Calculated properties

| compound | symmetry | system | method | remark | result |
|---|---|---|---|---|---|
| Cl_O in amorphous In-Zn oxide (In:Zn = 2:1) | - | at an O site originally bonded to In at 2.13 Å, In at 2.17 Å, In at 2.18 Å, In at 2.24 Å, Fermi level at the conduction band minimum, against ½Cl2 and ½O2 | r2SCAN | a learned potential made the glass; not checked against measurements; one site in one model | E_form, charge state +1 1.08 eV |
| Al | Fm-3m | F migration by the interstitial mechanism, path: the lowest for long-range travel | PBEsol | this method missed its lab check | ΔVm (> 0 if the migration barrier rises under compression) 3.7 Å³; strain derivative of the migration barrier for biaxial strain in the (111) plane (tensile positive), minimum over orientations -33 meV/%; maximum ∂Em/∂ε_biax over orientations, (111) plane, tensile strain positive -9 meV/%; min. dE_m/dε over orientations (uniaxial stress ∥ [100], tensile ε > 0) -11 meV/%; max. dE_m/dε over orientations (uniaxial stress ∥ [100], tensile ε > 0) -3 meV/% |
| gaseous GeH2(AsH3) | - | name: (arsine)dihydridogermanium | CCSD(T)//ωB97X-D3(BJ) | not checked against measurements | ionization energy without geometry relaxation 8.34 eV; adiabatic ionization potential 7.65 eV; AEA with rearrangement upon electron attachment 0.67 eV; anion vertical detachment energy (after anion rearrangement) 1.88 eV |
| HfZrO4 | P-1 | Au on Hf's site, an ordered alloy | HSE06 | a charge may not be stable | ZPL energy for hole capture by the -2 charge state 3.34 eV; Franck–Condon shift for hole capture at charge -2 1.26 eV; mean phonon energy of the q → q + 1 hole-capture transition with q = -2 65 meV; lower-bound estimate of the Huang–Rhys parameter S for hole trapping in charge state -2 19.5; classical hole capture barrier (q = -2) 0.85 eV; luminescence peak if a centre of charge -2 captures a hole radiatively 2.07 eV |